First-principles data

crystal	case	functional	remark	maximum harmonic vibrational wavenumber of H [cm-1]	Bader charge on H [e]
interstitial hydrogen in amorphous indium yttrium oxide (In:Y = 5:1)	charge -1, with H bonded to In at 1.82 Å, In at 1.89 Å, Y at 2.49 Å, and 2.30 Å from the nearest O	r2SCAN meta-GGA	a learned potential made the glass; this method's wavenumbers just missed their lab check	1612	-0.45
H_O (one H on an O site) in amorphous Ga-Sn-Zn oxide with Ga:Sn:Zn = 1:2:4	charge +1, with H bonded to Ga at 1.63 Å, Sn at 2.07 Å, and 2.73 Å from the nearest O	r2SCAN meta-GGA	a learned potential made the glass; this method's wavenumbers just missed their lab check	1587	-0.43
H interstitial in 4:1:1 (In:Sn:Zn) amorphous In-Sn-Zn oxide	charge -1, with H bonded to In at 1.75 Å, In at 2.07 Å, and 2.25 Å from the nearest O	r2SCAN meta-GGA	a learned potential made the glass; this method's wavenumbers just missed their lab check	1733	-0.42
O vacancy capturing one H in amorphous Sn-Zn-O (Sn:Zn = 2:1)	charge -1, with H bonded to Sn at 1.85 Å, and 2.48 Å from the nearest O	r2SCAN meta-GGA	a learned potential made the glass; this method's wavenumbers just missed their lab check	1459	-0.50